DFT-r2SCAN gives the N_O-Al_Ga complex in indium gallium zinc oxide (P2/m) (ordered rows of Ga and Zn, defect charge +2, C1 (pseudo-Cs) symmetry) (remark: the defect has a further local mode, which wasn't calculated) a nitrogen–oxygen bond distance in the defect center of 1.399 Å, an interatomic distance d_Al–O from the defect Al, averaged over 3 adjacent O atoms of 1.779 Å and a net μ_spin of 1 Bohr magnetons. RPBE at r2SCAN's lattice predicts that the Sr_Hf-N_O complex in monoclinic hafnium dioxide (defect charge +2, O site with CN = 3, C1 point symmetry) has a length of the shortest N–O bond at the defect center in a supercell of 96 lattice sites with single-k-point sampling of 1.339 Å. PBEsol at r2SCAN's lattice predicts that interstitial N in beta-Ga2O3 (C2/m) (charge -1, at a 3-fold site of O, Cs symmetry) has a nitrogen–oxygen bond distance in the defect center of 1.418 Å. r2SCAN+rVV10 predicts that an N atom (bonded to O and F) of gaseous nitrosyl fluoride (FNO) (isolated gas-phase molecule) has a bond distance R(N–O) of 1.13 Å and a bond distance R(N–F) of 1.54 Å. HSE06 at r2SCAN's lattice gives the N_O-Mg_Si complex in α-quartz silicon dioxide (charge state +2, C1 symmetry) a smallest bond length r(N–O) at the defect centre of 1.300 Å. HSE06 at r2SCAN's lattice predicts that interstitial N in monoclinic ZrO2 (P21/c) (charge -1, at a 3-fold site of O, C1 symmetry) (remark: the structure may be metastable in r2SCAN) has a nitrogen–oxygen bond distance in the defect center of 1.463 Å. DFT-r2SCAN gives interstitial N in alpha-Al2O3 (R-3c) (charge -1, C1 symmetry) a nitrogen–oxygen bond distance in the defect center of 1.494 Å and a net μ_spin of 0 Bohr magnetons. r2SCAN+rVV10 gives an N atom (bonded to O, and to Si and Ni of the surface) of intact adsorbed NO on clean (010)-oriented NiSi surface (Pnma convention, b shorter than a and c) (coverage 0.89 × 10¹⁴ cm⁻²) (remark: the thin slab distorts; the surface is metastable, as it has a lower form; at best metastable, as a reacted form is lower) a bond distance R(N–O) of 1.46 Å, a r(N_ads–Si_surf) of 1.77 Å, a r(N_ads–Ni_surf) of 1.91 Å and a height relative to the topmost heavy atom of the surface before adsorption of 0.6 Å. r2SCAN+rVV10 predicts that an N atom (in C2CoNO3; bonded to O and Co, and to Ru of the surface) of reacted Co(CO)3(NO) (split into C2CoNO3 (on Al and Ru) and CO (on Ru)) on bare RuAl(110) (coverage 1.00 per nm²) (remark: other products may be lower) has a bond distance R(N–O) of 1.19 Å, a bond distance R(N–Co) of 1.80 Å, a r(N_ads–Ru_surf) of 1.91 Å and a height relative to the topmost heavy atom of the surface before adsorption of 2.1 Å. PBEsol at r2SCAN's lattice predicts that N_i in bixbyite indium sesquioxide (charge state +1, C1 symmetry) has a nitrogen–oxygen bond distance in the defect center of 1.255 Å. r2SCAN+rVV10 gives an N atom (in C2CoNO3; bonded to O and Co) of reacted Co(CO)3(NO) (split into C2CoNO3 (on Rh) and CO (on Rh)) on bare Rh(111) (coverage 1.01 per nm²) (remark: other products may be lower) a bond distance R(N–O) of 1.15 Å, a bond distance R(N–Co) of 1.62 Å and a height relative to the topmost heavy atom of the surface before adsorption of 3.4 Å. r2SCAN+rVV10 predicts that an N atom (bonded to O and Co) of gaseous tricarbonyl(nitrosyl)cobalt (Co(CO)3(NO)) (isolated gas-phase molecule) has a bond distance R(N–O) of 1.15 Å and a bond distance R(N–Co) of 1.64 Å.